Simulation summary

[MACE-MPA-0 (machine-learned potential)] ScBAl₂N₄ (space group Pm): atomic volume = 10 A^3/atom
[PBE+D3(BJ)] InGa2BN4 (space group Cm), at 10 GPa: hole conductivity effective mass (directional harmonic mean) = 0.493 m_0
[HSE06@PBE] ordered AlP₀.₅Sb₀.₅ (space group R3m), +2% biaxial strain in the (0001) plane, other dimensions held: calculated Eg^dir = 0.912 eV
[rev-vdW-DF2] WOTe (space group P-6m2) (remark: doubtful: differences from other cells or methods may come from unequal k-meshes, smearings or other settings; without LO-TO splitting): maximum zone-center phonon frequency (no LO-TO splitting) = 655 cm^-1
[DFT (r2SCAN)] AgIn (space group R-3m): atomic volume = 21 A^3/atom
[PET-MAD-S 1.6 (machine-learned potential)] zinc-blende ZnS (space group F4̄3m), -1% uniaxial strain along [111]: strain energy per atom = 0.739 meV atom⁻¹, stress along the uniaxial loading direction (positive for tension) = -1.191 GPa
[hybrid DFT (HSE06)] GeBiSbTe₄, nanosheet, +2% uniaxial strain in its plane, at right angles to a shortest lattice vector (remark: doubtful): electron affinity = 5.1 eV
[PBE+U] InFeO3 (space group Pm-3m): magnetic moment = 0.9 μ_B/atom
[DFT-PBEsol] VRu₂NbO₈ (space group Pm): density = 6.214 g/cm3, mean nearest-neighbour (NN) spacing = 1.916 angstrom, lattice parameter a = 4.572 angstrom, b = 3.038 angstrom, length of lattice vector c = 9.118 angstrom, lattice parameter β (conventional cell) = 90.52 °
[DFT-PBE] GeBiSb₃S₇ (space group P3m1) (remark: doubtful: it includes the strain energy of another functional's geometry): formation energy from the elements = -0.2 eV atom⁻¹
[DFT (LDA)] Ta2W (space group Fmmm): near-Fermi-level density of states (DOS, window half-width ≈ 0.2 eV) = 0.870 states/eV per atom, mean magnitude of the group velocity on the Fermi surface = 6.007 10⁵ m/s
[DFT-PBEsol] MgTaNbO₆ (space group P4̄2₁m), -3% biaxial strain in the (100) plane: hole conductivity effective mass (directional harmonic mean) = 3.359 m_0, strain energy per atom = 17.51 meV atom⁻¹, ⟨σ∥⟩ (tension positive) = -8.209 GPa
[PET-OMat-S+D3(BJ) (machine-learned potential)] WS2, sheet, +3% biaxial strain in its plane (remark: without LO-TO splitting): maximum zone-center phonon frequency (no LO-TO splitting) = 419 cm^-1
[DFT-PBEsol] ordered SnS₁.₂₅Se₀.₇₅ (space group Cm), -0.8% biaxial strain in the (001) plane: d_max from Sn to its first coordination shell = 2.697 angstrom, ε⊥ (normal to the (001) plane) = 0.344 %
[PBE+D3(BJ)] Mg3H4O5 (space group P-3m1), +1.6% uniaxial strain along [1-100]: hole conductivity effective mass (directional harmonic mean) = 1.242 m_0, strain energy per atom = 0.941 meV atom⁻¹, stress along the uniaxial loading direction (positive for tension) = 2.641 GPa
[DFT (LDA)] zinc-blende TaN (space group F-43m): near-Fermi-level density of states (DOS, window half-width ≈ 0.2 eV) = 0.621 states/eV per atom, mean magnitude of the group velocity on the Fermi surface = 3.980 10⁵ m/s